DFT results

[PET-OMat-S (machine-learned potential)] YTi2Rh3 (space group P4/mmm) (remark: without LO-TO splitting): top zone-centre optical mode = 273 cm^-1
[PBEsol] zircon-type ZrSiO4: formation energy from the elements = -3.26 eV/atom [lab value: formation enthalpy = -2033.4 kJ/mol (zircon)]
[HSE06] Ru2Al3 (space group I4/mmm), +2% uniaxial strain along [100], other dimensions held (remark: without LO-TO splitting): top zone-centre optical mode = 417 cm^-1
[PBEsol] LaPtIrGe2 (space group I-4m2): average volume per atom = 18.4 Å³ per atom